DFT results

[PBEsol] CaCoCuSi2 in I-4m2: N(E) within ~0.2 eV of E_F = 0.646 states/eV per atom, arithmetic mean of the Voigt and Reuss shear moduli = 58.73 GPa, Young's modulus (Voigt–Reuss–Hill average) = 150.2 GPa, elastic tensor component C11 = 193.1 GPa, elastic tensor component C12 = 54.22 GPa, elastic tensor component C13 = 85.85 GPa
[PBEsol+SOC] ScIrSi₃ in I4mm: N(E) within ~0.2 eV of E_F = 0.325 states/eV per atom
[PBEsol] Ba₂RuFeO₆ in Fm3̄m, +1.5% strain applied along the [111] axis: N(E) within ~0.2 eV of E_F = 0.697 states/eV per atom, electron spin polarization in an energy window around E_F = 60.00 %, max. atomic spin moment m_s = 3.738 μ_B, ΔE vs. the undeformed cell = -2.943 meV atom⁻¹, σ (uniaxial, tension positive) = 3.089 GPa
[OFR2] Ti₄MoGeSi₂ in Imm2: N(E) within ~0.2 eV of E_F = 0.618 states/eV per atom
[HSE06] Zr₃Ta₃In₂ in I4mm: N(E) within ~0.2 eV of E_F = 0.601 states/eV per atom
[WC] Y4CoCuS2 in Amm2: N(E) within ~0.2 eV of E_F = 0.614 states/eV per atom
[r2SCAN] NbV₃Mo₂Si₂ in Pmm2, +1.5% strain applied along the [010] axis: N(E) within ~0.2 eV of E_F = 0.609 states/eV per atom, ΔE vs. the undeformed cell = 3.487 meV atom⁻¹, σ (uniaxial, tension positive) = 5.220 GPa
[PBEsol+SOC] Fe₃Mn in P2/m: N(E) within ~0.2 eV of E_F = 1.082 states/eV per atom, max. atomic spin moment m_s = 2.119 μ_B, largest absolute orbital contribution to an atom's magnetic moment = 0.046 μ_B
[PBEsol] Cr₈Ru in I4/mmm, +3% (001) biaxial strain: N(E) within ~0.2 eV of E_F = 1.065 states/eV per atom, ΔE vs. the undeformed cell = 33.37 meV atom⁻¹, mean in-plane stress σ_∥ (positive = tensile) = 15.01 GPa
[PBEsol] ScCu₂Zn in P4/mmm: N(E) within ~0.2 eV of E_F = 0.517 states/eV per atom, Fermi-surface average of v_F = 5.313 10⁵ m/s, arithmetic mean of the Voigt and Reuss shear moduli = 41.22 GPa, Young's modulus (Voigt–Reuss–Hill average) = 110.1 GPa, elastic tensor component C11 = 131.0 GPa, elastic tensor component C12 = 99.09 GPa
[HSE06] Zr₂Al₃ in Fdd2: N(E) within ~0.2 eV of E_F = 0.389 states/eV per atom
[r2SCAN] Y5PAs4 in Immm, +2.4% biaxial strain in the (001) plane, other dimensions held: N(E) within ~0.2 eV of E_F = 0.067 states/eV per atom, ΔE vs. the undeformed cell = 16.66 meV atom⁻¹, mean in-plane stress σ_∥ (positive = tensile) = 4.391 GPa
[MS-B86bl] Mn₂ZnGa in P4/mmm: N(E) within ~0.2 eV of E_F = 0.487 states/eV per atom, Fermi-surface average of v_F = 4.585 10⁵ m/s, electron spin polarization in an energy window around E_F = -35.57 %, max. atomic spin moment m_s = 2.842 μ_B
[HSE06] MoW6Al in P4/mmm: N(E) within ~0.2 eV of E_F = 0.385 states/eV per atom
[LDA] KHg4Bi3 in P4/mmm: N(E) within ~0.2 eV of E_F = 0.419 states/eV per atom
[PBEsol] Mn₃P in Cmcm, -2.4% strain applied along the [010] axis: N(E) within ~0.2 eV of E_F = 0.889 states/eV per atom, electron spin polarization in an energy window around E_F = -20.44 %, max. atomic spin moment m_s = 1.701 μ_B, ΔE vs. the undeformed cell = 6.551 meV atom⁻¹, σ (uniaxial, tension positive) = -7.781 GPa
[LDA] RhN₂ (rhodium pernitride) in Pnnm, -0.8% strain applied along the [010] axis: N(E) within ~0.2 eV of E_F = 0.547 states/eV per atom
[LAK] NbAg in P4/mmm: N(E) within ~0.2 eV of E_F = 0.941 states/eV per atom, Fermi-surface average of v_F = 5.141 10⁵ m/s
[WC] Fe₃CoSi₄ in R3, +2.4% (0001) biaxial strain: N(E) within ~0.2 eV of E_F = 0.822 states/eV per atom, electron spin polarization in an energy window around E_F = -2.49 %, max. atomic spin moment m_s = 0.660 μ_B
[PBEsol] Hf6NiAs2 in P-62m: N(E) within ~0.2 eV of E_F = 0.636 states/eV per atom
[LDA] RhCuSn₃ in I4mm, lattice fixed to that of RhCuAl₃: N(E) within ~0.2 eV of E_F = 0.462 states/eV per atom
[HSE03+SOC] TiRh₂Al₅ in Cm: N(E) within ~0.2 eV of E_F = 0.406 states/eV per atom
[LDA] In₃Se in R3̄m: N(E) within ~0.2 eV of E_F = 0.394 states/eV per atom, Fermi-surface average of v_F = 9.012 10⁵ m/s
[HSE06] CuCoSe2 in P-4m2, on the lattice of MnCoSe2: N(E) within ~0.2 eV of E_F = 0.419 states/eV per atom, electron spin polarization in an energy window around E_F = 15.23 %, max. atomic spin moment m_s = 2.430 μ_B